Computed values

Crystal, Symmetry, Case, Theory, Remark, Result
"hydroxylated hexagonal La2O3(0001), with 10.0 OH per nm²", -, "surface O atom (bonded to 3 La, and to Si of the adsorbate; 0.1 Å below the adsorbate-free surface's top heavy atom) beside reacted SiMe3Cl (split into C3H9Si (on O) and Cl (on La)), coverage 0.83 per nm²", PBEsol ΔSCF on r2SCAN+rVV10 geometries, "its lab check passed, but had no case like this; one of several forms of this termination; the surface is metastable, as it has a lower form; the substrate's O line converged slowly; other products may be lower; a little less sure, as it converged slowly", O 1s CLS relative to the substrate component 1.52 eV
fluorine substituting for oxygen in amorphous indium gallium oxide with In:Ga = 1:5, -, at an O site with original bond lengths of 1.82 and 1.85 Å (Ga–O) and 2.13 Å (In–O), DD-PBE0, a learned potential made the glass; not checked against measurements; one site in one model, "Fermi level, counted upwards from the conduction band minimum, at which the ion takes two electrons and parts into a neutral O vacancy and a distant ion (charge +1) -0.26 eV"
a-InGaZnO (In:Ga:Zn = 2:1:3), -, "In atom (bonded to 6 O; 3.31 Å from the defect) at interstitial H (charge -1; as H on metal; nearest metals Zn at 1.7 Å, Zn at 1.9 Å, Zn at 2.5 Å, Zn at 2.8 Å and Zn at 3.1 Å)", r²SCAN, "such values missed their lab check, which had only other elements; a learned potential made the glass; usually not the lowest form at this charge; includes a lasting rearrangement of the glass", indium-115 quadrupolar coupling C_Q -117 MHz; quadrupole asymmetry parameter η 0.87
surface-fluorinated monoclinic HfO₂(001) bearing 7.6 bridging fluorine atoms per square nanometer, -, "Cl atom (bonded to Ti; Cl-Ti 2.17 Å) of intact adsorbed TiCl4, adsorption density 0.95 nm⁻²", PBEsol ΔSCF on r2SCAN+rVV10 geometries, "not checked against measurements; one of several forms of this termination; the surface is metastable, as it has a lower form", Cl 2p3/2 BE shift (reference: Cl attached to Ti in TiCl₄ vapor) -1.27 eV
otherwise hydrogen-covered silicon (110) face, -, "band of the bend of GeH bonded to Ge and two Si (mixed with the wag of AsH2 bonded to Ge; 2 modes per cell) at the reacting site after the step AsH3(g) → AsH2* + H* (at two bonded surface atoms (bare Ge and bare Ge)), cell area 1.3 nm²", r2SCAN+rVV10, the product may have lower forms, relative contribution of the named vibration to the band 75 %
a-InGaZnO₄ with 6.9 surface OH sites per nm², -, "band of the Zn-O stretch of O bonded to Ga and Zn (mixed with the Ga-O stretch of O bonded to Ga and Zn; one mode per cell) at the reacting site after the step O-H* + O-ZnEt* → (O)2Zn* + C2H6 (earlier: ZnEt2 binds at O-H and loses Et as C2H6), cell area 1.2 nm²", GGA-PBEsol, "one small patch, and a learned potential made the glass; the product may have lower forms", avg. bond length (stretching bonds) 1.797 Å
bare (110) face of GaAs, -, "C atom (bonded to 2 H, C and Al; one of 2 alike) of intact adsorbed AlEt3, adsorption density 0.74 nm⁻²", r2SCAN ΔSCF on r2SCAN+rVV10 geometries, "not checked against measurements; partly dissociated, with a bond stretched by over 18%", "C 1s core-level shift vs. C bonded to 2 H, C and Al in gas-phase Al(C2H5)3 -0.84 eV; initial-state C 1s binding-energy shift with respect to C bonded to 2 H, C and Al in the gas-phase AlEt3 molecule 0.67 eV; final-state part of the C 1s CLS vs. C bonded to 2 H, C and Al in gas-phase triethylaluminum -1.51 eV"
clean rutile TiO₂ (110) surface, -, "ordered monolayer of the thiol C6H5F9S (R-SH → RS* + H*, R = 1H,1H,2H,2H-perfluorohexyl, H* on a surface anion), 2.09 molecules/nm², 2 per cell", rev-vdW-DF2, this kind of calculation missed its lab check; sensitive to the slab's thickness, "d_SAM (top uncoated-surface atom to top adsorbate atom, excl. H) 6.3 Å"
perovskite compound NaTaO₃, -, "film orientation: (111), biaxial strain: +2%, SG: P21/c", GGA-PBEsol, not checked against measurements, computed energy band gap 2.50 eV
a-InGaZnO (In:Ga:Zn = 1:4:1), -, "O atom (bonded to 2 Ga and 1 Zn; 3.33 Å from the defect) at interstitial H (charge -1; as H on metal; nearest metals Zn at 1.8 Å, In at 1.9 Å, Ga at 2.9 Å, Zn at 2.9 Å and In at 3.1 Å)", HSE06 on r2SCAN geometries, such values missed their lab check; a learned potential made the glass; usually not the lowest form at this charge, C_Q(¹⁷O) 4.98 MHz
dissociation of adsorbed SiH(CH₃)₃ into adsorbed Si(CH₃)₃ and H on Pt(111), -, -, harmonic transition-state theory on r2SCAN+rVV10//rev-vdW-DF2, "the same calculation in rev-vdW-DF2 missed its lab check on barriers; the path may rise further; it probably has a faster way to split; only an estimate, as no saddle converged", "lg(k_fwd/s⁻¹) at 200 °C 6.7; lg(k_fwd/s⁻¹) at 300 °C 7.5; lg(k_fwd/s⁻¹) at 400 °C 8.1; log10 of the reverse rate coefficient in s⁻¹ per surface site at 300 °C, for unit coverages of the reacting species -7.4; log10 γ at 300 °C, γ = reaction probability per gas-surface collision -2.0"
rutile SnO₂, -, "Co-on-Sn substitution, total magnetic moment 2 μB for q = +1 and 1 μB for q = 0", HISS, the spin is unsure; a lower electronic state was found; such values missed their lab check, "E_em^vert (e⁻ capture, initial q = +1) 1.82 eV; vertical photoionisation energy for hole release from charge state +1 2.23 eV"
Mo(NH₃)P(PF₃)₃* → MoP(PF₃)₃* + NH₃* on the Mo/N-terminated β-Mo₂N(001) surface, -, -, rev-vdW-DF2, this method missed its lab check, "forward barrier E_a,fwd, referenced to the adsorbed reactant 0.18 eV"
a-InGaZnO (In:Ga:Zn = 10:1:1), -, "O atom (of a hydroxyl; neighbours Zn at 2.05 Å (which has 5 O), In at 2.26 Å (6 O), In at 2.27 Å (6 O); H at 0.968 Å; 0.97 Å from the defect) at interstitial H (charge +1; as a hydroxyl; nearest metals Zn at 2.5 Å, In at 2.7 Å, In at 2.8 Å, In at 2.8 Å and In at 3.4 Å)", r2SCAN with half a core hole, such values missed their lab check; a learned potential made the glass, O K-edge absorption onset shift relative to the same atom without the defect 2.57 eV; E_centroid(with defect) − E_centroid(without defect) for the same atom's O K-edge absorption 1.55 eV
hydroxylated monoclinic ZrO₂(001) with 7.5×10¹⁴ cm⁻² bridging OH groups, -, "reaction O-Hf(C5H5)(NMe2)2* + H2O → O-Hf(C5H5)(NMe2)(OH)* + HNMe2 (co-reactant's ligand exchange; following O-H* + HfCp(NMe2)3 → O-Hf(C5H5)(NMe2)2* + HNMe2; the grafted Hf is bonded to two O and one OH of the surface), 1.07 nm² surface cell", HSE06-D3(BJ)//r2SCAN+rVV10, not checked against measurements, "E_ads of the unreacted molecule (negative = bound) -0.85 eV; E(separated products) − E(separated reactants) -0.56 eV; E(separated products, best site found) − E(separated reactants) -1.07 eV; reaction energy to the adsorbed product state, referenced to the separated reactants, before desorption -0.65 eV; energy cost of desorbing the gaseous product from the surface 0.09 eV"
Si at the Σ5 (001) twist grain boundary in fcc Al, -, "substituting on the most open Al site, one solute atom per 0.80 nm²", r²SCAN, this method missed its lab check, E_seg relative to a substitutional site in bulk Al (negative if bound) 0.05 eV
wurtzite GaN, P63mc, "Li on Ga's site next to P on N's site, charge -1, spin 1/2, about C3v symmetry, nucleus: Ga with 4 N at 1.90 to 1.97 Å and 1 Li at 2.69 Å, 4.7 Å from the atom with the most spin, mean of 3 alike", PBEsol on HSE06 geometries, -, ⁶⁹Ga nuclear quadrupole coupling eQV_zz/h -9.90 MHz; Voronoi atomic spin population ρ 0.006 electrons
RhAl, Pm3̄m, "Re diffusing by the vacancy mechanism, at an Al lattice site with a paired Al vacancy, rich limits bounded by the pure elements or by spontaneously forming vacancies, no competing compounds included", r²SCAN, this method missed its lab check; diffusion in real samples may be far faster, "E_a for diffusion, equilibrium c_v, Rh-rich 3.41 eV; E_a for diffusion, equilibrium c_v, Al-rich 5.19 eV"
GaP, -, "Pt-on-Ga substitution, total magnetic moment 1 μB for q = 0 and 0 μB for q = -1", HISS, "the spin is unsure; a lower electronic state was found; such barriers missed their lab check, and real ones can be far lower", "Marcus-theory energy barrier to electron capture, initial charge 0 1.78 eV; ΔE_b for h⁺ capture (Marcus), initial charge state -1 0.77 eV"
boron diffusion along the (101̄2)[12̄10] symmetric tilt grain boundary in hexagonal close-packed ruthenium, -, -, r²SCAN, this method missed its lab check, "sum of migration energy along [12̄10] and any defect formation energy 0.86 eV; sum of migration energy along [101̄1̄] and any defect formation energy 2.50 eV; activation energy in the easiest direction minus the bulk value -0.89 eV; activation energy in the easiest direction minus the bulk value, plus the segregation energy -1.85 eV"
an O vacancy with added F near the interface of SiO2 on GaN(1-100), -, 0.7 Å into the amorphous SiO2 from interface 1, r²SCAN, one site in one model; not checked against measurements, "binding energy of F relative to an interstitial F 3.2 Å into the amorphous SiO₂, E_F at the valence-band maximum of GaN (positive = bound) 4.92 eV; binding energy of F relative to an interstitial F 3.2 Å into the amorphous SiO₂, E_F at the GaN midgap (positive = bound) 3.22 eV; E_bind(F) referenced to F interstitial 3.2 Å deep in a-SiO₂, E_F = E_C of GaN, positive for binding 0.86 eV"
bixbyite In₂O₃, -, "complex of a missing In atom and a Ga-on-In substitution, at In sites with 6 O neighbors (average 2.18 Å) and 6 O neighbors (average 2.19 Å), spin moment 1 μB in the -2 charge state and 0 μB in the -3 charge state, with the -2 charge state in a metastable structure", HISS, one charge is never the lowest (negative U), mass-weighted displacement ΔQ between charge states -2 and -3 3.12 amu^½ Å; largest single-atom relaxation between charge states -2 and -3 0.18 Å
"MFM capacitor at V = 0 (film: Pca21 Hf₀.₅Zr₀.₅O₂ (001), both electrodes: Mo (110))", -, "8 cation planes thick, ordered alloy, bcc Mo strained to fit the film, abrupt single-domain model, polarization counted from cubic fluorite, with Zn in place of all the outermost cations and 1 O removed for each outermost cation at its top interface, polarized toward the top interface, planes counted from the interface that the polarization points away from", r2SCAN+rVV10, not checked against measurements; the film became distorted at an interface, out-of-plane polar shift between the cation and anion sublattices at cation layer 2 0.28 Å; out-of-plane polar shift between the cation and anion sublattices at cation layer 3 0.29 Å; out-of-plane polar shift between the cation and anion sublattices at cation layer 4 0.30 Å; out-of-plane polar shift between the cation and anion sublattices at cation layer 5 0.30 Å; out-of-plane polar shift between the cation and anion sublattices at cation layer 6 0.30 Å; out-of-plane polar shift between the cation and anion sublattices at cation layer 7 0.18 Å
"intermediate in the aqueous cleavage of the Si-Ge bond of Si(OH)-Ge at a corner of a ten-atom cage cut from silicon and capped with H, as on a (111) face, with Si elsewhere (a cluster model of SiGe) by water", -, "3 further explicit waters, in pure water, direct path with no adduct; at this point: with the bond broken and a new group on the center", B3LYP-D4/C-PCM, -, Si–Ge distance to the leaving group 3.231 Å